Formula, Space group, Case, Theory, Remark, Result
Al2AuLu, "P4/mmm, #123", -, PBEsol, -, rigidity modulus 62 GPa; modulus of elasticity 155 GPa
Hf2Si3Zr3, "P63/mcm, #193", -, r2SCAN, -, E_form -0.84 eV/atom
Fe4GeSi, "P4/nmm, #129", -, r2SCAN, the magnetic order is undecided, net spin moment 1.53 μB per atom
cesium monosilicide, "C2/c, #15", "(100) surface plane, against: water", r2SCAN+rVV10, -, semi-local DFT ionization potential (IP) 2.22 eV; semilocal electron affinity χ = E_vac − EC 0.44 eV
RbHf4Ta2N9, C2/m, -, r2SCAN, -, E_form -1.54 eV/atom
Al3Lu2Os, "P63/mmc, #194", (21-30) surface plane, r2SCAN, -, surface energy σ 1.62 J/m²
LiBiO2(OH)2, C2/m, (100) surface, r2SCAN+rVV10, -, surface energy σ 0.40 J/m²
N6V7, "R-3, #148", -, r2SCAN, -, density ρ 6.24 g/cc; formation energy with respect to competing phases 101 meV per atom; atomization energy per atom 5.92 eV/atom; electronic DOS g(EF) 0.18 per eV per atom
CuLa8Li3Nb4O24, "P-1, #2", -, r2SCAN, -, volume per atom 13.0 A^3/atom
Al2Co3Rh3, "P4/mmm, #123", -, r2SCAN, the magnetic order is undecided, max. atomic moment 2.15 Bohr magnetons; magnetization 0.78 T; abs(P(EF)) 70 %; min(E_non-FM) − EFM 2.2 meV per magnetic atom
AlAuS2, "P63/mmc, #194", (11-20) surface plane, r2SCAN, -, surface energy σ 0.52 J/m²
Zr8N7, Fm-3m, -, r2SCAN, -, net spin moment 0.00 μB per atom